Computed values

We ran RPBE//rev-vdW-DF2 on the reaction Ni(EtCp)* → Ni(cyclo[C(CHCH3)CHCHCHCH])* + H* on Al-terminated Ni2Al3(10-11) and found that its energy barrier for the surface reaction from the adsorbed initial state is 1.14 eV.